First-principles data

With PET-MAD-S 1.6 (machine-learned potential), we obtain for Si$_{4}$GeSn$_{3}$ [No. 3] a shear modulus (Hill average) of 34.91 GPa, a Young's modulus (Hill average) of 88.27 GPa, a Poisson's ratio (Hill average) of 0.264, a Vickers hardness (empirical estimate) of 5.272 GPa, a longitudinal speed of sound in a polycrystal of 4.979 km/s and a transverse speed of sound in a polycrystal of 2.819 km/s.
Calculations on AlHf$_{2}$C [No. 166] (on the lattice of Hf2GaC) with SCAN+rVV10 yield a density of states within about 0.2 eV of the Fermi level of 0.254 states/eV per atom and a mean Fermi velocity of 6.518 10⁵ m/s.